Calculated properties

compound & space group & functional & calculated direct band gap [eV] \\
\hline
KCdSb & P4/nmm & r2SCAN & 0.05 \\